With r2SCAN with HSE06 band edges, we obtain for F_{O} in monoclinic BaV2TeO8 (space group P21/c) (on the 4e position, fractional coordinates 0.37, 0.54, 0.95) (remark: further charges may be stable) a classical barrier for nonradiative hole capture in charge state 0 of 0.29 eV.

Calculations on La_{Ba} in orthorhombic Ba(NO3)Cl (space group Pnma) with r2SCAN with HSE06 band edges yield a classical barrier for nonradiative hole capture in charge state 0 of 0.41 eV.

With r2SCAN with HSE06 band edges, we obtain for N_{O} in tetragonal Nb9O21(PO4) (space group I-4) (at (x, y, z) = (0.05, 0.12, -0.0), Wyckoff 8g) (remark: By its imaginary polar vibration the perfect crystal would distort at 0 K, and these numbers are for the undistorted form) a classical electron capture barrier ΔEb (initial charge 0) of 0.14 eV.

With r2SCAN with HSE06 band edges, we obtain for Ni_{Mg} in monoclinic Bi2MgO4 (space group C2/m) a classical electron capture barrier ΔEb (initial charge +1) of 0.18 eV.

Calculations on N_{S} in tetragonal Sm2Ti2O5S2 (space group I4/mmm) with r2SCAN with HSE06 band edges (remark: further charges may be stable) yield a classical electron capture barrier ΔEb (initial charge 0) of 0.26 eV.

With r2SCAN+rVV10 with HSE06 band edges, we obtain for Ti on V's site in alpha-V2O5 (space group Pmmn) a classical electron capture barrier ΔEb (initial charge 0) of 0.14 eV.

With r2SCAN with HSE06 band edges, we obtain for Nb on Ti's site in SrTiSiO5 (space group C2/c) (remark: further charges may be stable) a classical barrier for nonradiative hole capture in charge state 0 of 2.17 eV.

With r2SCAN with HSE06 band edges, we obtain for Nb_{In} in monoclinic InNbO4 (space group C2/m) a classical barrier for nonradiative hole capture in charge state +1 of 4.25 eV.

Calculations on a vanadium-for-Tb substitution in monoclinic Tb3ONSe2 (space group C2/m) (4i site at (0.39, 0, 0.06)) with r2SCAN with HSE06 band edges (remark: further charges may be stable) yield a classical electron capture barrier ΔEb (initial charge +2) of 0.20 eV.

Calculations on Nb_{Sn} in rhombohedral CdSnF6 (space group R-3) with r2SCAN with HSE06 band edges (remark: further charges may be stable) yield a classical barrier for nonradiative hole capture in charge state 0 of 3.44 eV.

Calculations on Sc_{i} in triclinic Sc11Nb3O24 (space group P1) with r2SCAN with HSE06 band edges (remark: further charges may be stable) yield a classical barrier for nonradiative hole capture in charge state +2 of 2.98 eV.

Calculations on Co on Mg's site in Mg3ZnO4 (space group Cm) (site 2a at 0.25 0 0.92) with r2SCAN with HSE06 band edges yield a classical electron capture barrier ΔEb (initial charge +1) of 0.53 eV.

Calculations on Ti_{i} in orthorhombic TiSn7O16 (space group Immm) with r2SCAN with HSE06 band edges yield a classical barrier for nonradiative hole capture in charge state +3 of 0.29 eV.

Calculations on Ge_{i} in monoclinic GeTa2O6 (space group Cc) with r2SCAN with HSE06 band edges (remark: further charges may be stable) yield a classical electron capture barrier ΔEb (initial charge +4) of 0.37 eV.